Simulation summary

Task: estimate the PBE0-D3(BJ) result for the gas-phase reaction SeMe(OSiMe3) → SeMe + OSiMe3.
Answer: d(Se-O) to the leaving ligand in the reactant 1.797 Å, cumulative Wiberg-Mayer bond order of the leaving ligand to the remaining fragment 0.86, inverse compliance constant of the breaking bond 350 N/m, Q_Bader(L), L = leaving ligand, reactant geometry -0.50 e and electronic dissociation energy to unrelaxed fragments 286 kJ/mol

Task: estimate the PBE0-D3(BJ) result for the gas-phase reaction SeH(OEt) → SeH + OEt.
Answer: d(Se-O) to the leaving ligand in the reactant 1.791 Å, cumulative Wiberg-Mayer bond order of the leaving ligand to the remaining fragment 0.89, inverse compliance constant of the breaking bond 351 N/m, Q_Bader(L), L = leaving ligand, reactant geometry -0.47 e and electronic dissociation energy to unrelaxed fragments 238 kJ/mol

Q: What does PBE0-D3(BJ) give for the gas-phase reaction SeH(OSiMe3) → SeH + OSiMe3?
A: The d(Se-O) to the leaving ligand in the reactant is 1.792 Å, the cumulative Wiberg-Mayer bond order of the leaving ligand to the remaining fragment is 0.88, the inverse compliance constant of the breaking bond is 357 N/m, the Q_Bader(L), L = leaving ligand, reactant geometry is -0.48 e and the electronic dissociation energy to unrelaxed fragments is 275 kJ/mol.

Task: estimate the PBE0-D3(BJ) result for the gas-phase reaction SeH(OH) → SeH + OH.
Answer: d(Se-O) to the leaving ligand in the reactant 1.800 Å, cumulative Wiberg-Mayer bond order of the leaving ligand to the remaining fragment 0.90, inverse compliance constant of the breaking bond 358 N/m, Q_Bader(L), L = leaving ligand, reactant geometry -0.47 e and electronic dissociation energy to unrelaxed fragments 276 kJ/mol